First-principles data

low-density a-InGaZnO4 (ρ = 5.53 g/cm³), O atom (neighbours Zn at 1.85 Å (which has 4 O), In at 2.11 Å (4 O), In at 2.15 Å (6 O); 2.87 Å from the defect) at an O vacancy (charge +1; the missing O was bonded to 2 In and 1 Ga; nearest metals In at 1.9 Å, In at 2.2 Å, Ga at 2.9 Å, Ga at 3.2 Å and Zn at 3.2 Å)
functional: HSE06 on r2SCAN geometries
remark: not checked against measurements; a learned potential made the glass; this form is never the stable one in HSE06
Fermi contact coupling A_iso of ¹⁷O: -58.7 MHz
principal ¹⁷O hyperfine coupling constant of smallest magnitude: -46.2 MHz
principal value of A(¹⁷O) with the second-largest magnitude: -46.5 MHz
¹⁷O hyperfine principal value (largest in magnitude): -83.6 MHz